Computed values

## LaIr5 on 4H-SiC(0001)
DFT-r2SCAN results
areal energy density of the interface: -0.35 J m-2

## vertical HfSe3/PtSe2 heterostructure of monolayers
r2SCAN+rVV10 with HSE06 band edges results
remark: this method failed a lab check: barrier for holes
valence band offset ΔE_v (positive if lower in HfSe3): -0.098 eV

## silver indium sulfide (No. 166)
DFT-r2SCAN results
electron effective mass including polaronic renormalisation: 0.47 m_0
hole effective mass including the polaron correction: 0.67 m_0

## O6 Pa1 Rb6 (No. 148)
DFT-r2SCAN results
Curie transition temperature: 37 K
spin-wave stiffness: 288 meV Å²
A_exch: 0.40 pJ/m

## Ag2 Au1 Pt3 (No. 164), 197Au Mössbauer effect
DFT-r2SCAN results
quadrupolar splitting for Au: -0.23 mm/s
V_zz(Au): -2.20 ×10²¹ V/m²
EFG asymmetry (Au): 0.00

## Cu1 In1 Pd1 Pt1 (No. 119)
DFT-r2SCAN results
V_zz(Pt): 14.0 ×10²¹ V/m²
EFG asymmetry (Pt): 0.00

## zinc-blende gallium arsenide (No. 216), complex formed by a Ga antisite on the As site and Se incorporated on the As sublattice
DFT-HSE06 results
remark: at or just beyond a band edge in HSE06
(1+/2+) double donor level above the valence band: -0.09 eV
(1+/2+) double donor level below the conduction band: 1.44 eV

## Ag2 F8 Ni1 Rh1 (No. 10)
DFT-r2SCAN results
Curie transition temperature: 76 K
spin-wave stiffness: 286 meV Å²
A_exch: 0.69 pJ/m

## V (110) coating on LiTaO3 (11−20)
r2SCAN+rVV10 results
remark: this method failed a lab check: a work of adhesion's change between two substrates
work of separation W_sep: 2.56 J m-2
adhesion work (no more than twice the surface energy of the metal): 2.56 J m-2
equilibrium wetting angle θ_eq: 97 degrees

## Li4 Pa1 Se8 Y3 (No. 166)
DFT-r2SCAN results
V_zz(Y): -0.71 ×10²¹ V/m²
EFG asymmetry (Y): 0.76

## TiFe4Si3 (P4/mmm)
HSE06 with spin–orbit coupling results
Seebeck coefficient α at 600 K without doping: 694 μV K⁻¹
Seebeck coefficient α at 900 K without doping: 507 μV K⁻¹

## silver gallium oxide (No. 33)
GW (G0W0@r2SCAN) results
computed lowest direct bandgap: 2.40 eV
computed E_gap with SO coupling: 2.26 eV
computed SOC-corrected minimum direct gap: 2.32 eV
experimental value: band gap 2.18 eV (β, cristobalite structure)

## Ir1 K2 O12 Te3 (No. 12)
DFT-r2SCAN results
absolute value of the nuclear quadrupole coupling constant of iridium: 445 MHz
highest Ir NQR frequency: 244 MHz

## Ba2 Ga3 Ir1 (No. 194), 193Ir Mössbauer effect
DFT-r2SCAN results
quadrupolar splitting for Ir: -2.34 mm/s
V_zz(Ir): -15.2 ×10²¹ V/m²
EFG asymmetry (Ir): 0.00

## bismuth telluride (No. 42), p-type transport
HSE06 with spin–orbit coupling results
Seebeck coefficient at 900 K and a carrier concentration of 1e+19 cm⁻³: -23 μV K⁻¹

## Cu1 Fe5 Ni4 (No. 2)
r2SCAN with spin–orbit coupling results
magnetocrystalline anisotropy K: 1.26 MJ/m³
E_MAE: 0.099 meV per magnetic atom
magnetocrystalline anisotropy field μ₀H_A: 1.8 T
hardness parameter κ: 0.71
theoretical maximum energy product: 629 kJ/m³

## Ba4 Bi2 O1 (No. 107), Gd incorporated on the Ba sublattice, Wyckoff site 4b, x = 0, y = 0.5, z = 0.16, growth conditions minimizing the defect formation energy
r2SCAN+rVV10 with HSE06 band edges results
remark: further charges may be stable
defect formation energy of the +1 charge state for E_F at the valence band edge: -0.12 eV
defect formation energy of the 0 charge state for E_F at the valence band edge: 0.94 eV

## tetragonal NbP (001) grown on rhombohedral MgCN2 (01-12)
r2SCAN+rVV10 results
remark: this method failed a lab check: work of separation
work of separation W_sep: 0.47 J m-2

## Ga7AlO12 (P-1), Cl on O's site, site 2i at 0.2 0.47 0.7, in the growth that favours it most
r2SCAN with HSE06 band edges results
remark: further charges may be stable
energy of defect formation with the Fermi level at the gap centre: 0.30 eV

## Au2 Mg3 Y3 Zn1 (No. 189), 197Au Mössbauer effect
DFT-r2SCAN results
quadrupolar splitting for Au: 1.95 mm/s
V_zz(Au): 18.4 ×10²¹ V/m²
EFG asymmetry (Au): 0.00

## Co1 Fe1 O6 Y2 (No. 12)
r2SCAN+U results
per-atom electron population of the occupied O(2p) states: 5.0
normalized first moment of the occupied O 2p projected density of states about the VBM: -2.97 eV

## KMgP3O9 (P-6c2), C on O's site, site 12l at 0.07 0.41 0.12, in the growth that favours it most
r2SCAN with HSE06 band edges results
defect formation energy of the +3 charge state for E_F at the valence band edge: 0.35 eV

## Li1 Sr8 (No. 139)
DFT-r2SCAN results
density of states at the Fermi energy: 0.74 per eV per atom
band value of the electronic specific heat coefficient: 15.66 mJ/(mol K²)

## F-43m BAs(111)B on P63/mmc MoTe2(0001)
r2SCAN+rVV10 results
interface dipole (ID): 0.63 eV